Computed values

Q: What does BEEF-vdW give for MnFe2Si in Fm-3m?
A: The bulk modulus is 234 GPa.

Q: What does PET-OMat-S (machine-learned potential) give for LaAg2Pb2 in I4/mmm?
A: The formation energy per atom is -0.22 eV atom⁻¹.

Task: estimate the DFT-r2SCAN result for As2 Cr1 Mn1 in Pmn21, no. 31 ((100) plane strained biaxially by +1%, remaining dimensions unchanged).
Answer: magnetic moment 1.13 μ_B/atom

Task: estimate the PET-OMat-S (machine-learned potential) result for As3 Nb2 P3 Ta3 V1 in C2, no. 5 (under uniaxial strain of +4.5% in the [001] direction, other dimensions fixed).
Answer: energy relative to the unstrained structure 33.10 meV atom⁻¹ and uniaxial tensile stress (negative in compression) 13.32 GPa